| crystal | space group | system | method | remark | result |
|---|---|---|---|---|---|
| RbScTl2I6 | R3 | Pb substituting for Tl (site 1 of 2), 1 in 6 | HSE06 hybrid DFT | doubtful: it includes the strain energy of another functional's geometry | substitution energy 1.42 eV |
| MgPdCuO4 | Imma | - | r2SCAN meta-GGA | - | largest local spin magnetic moment μ_spin 0.675 μB |